Formula & Space group & Case & Method & Result \\
\hline
B2 ZnAu & - & (110) facet, slab thickness = 11.2 Å & r²SCAN & density of states within about 0.2 eV of the Fermi level 0.249 states/eV per atom \\
B2 AgSc & Pm-3m, No. 221 & (110) facet, slab thickness = 12.2 Å & PBEsol & density of states within about 0.2 eV of the Fermi level 1.009 states/eV per atom \\
rock-salt TiN & Fm-3m & - & rev-vdW-DF2 & density of states within about 0.2 eV of the Fermi level 0.412 states/eV per atom; mean Fermi velocity 7.159 10⁵ m/s \\
IrSi2 & - & thin (111)-oriented layer, with a thickness of about 10 Å & r²SCAN & density of states within about 0.2 eV of the Fermi level 0.550 states/eV per atom \\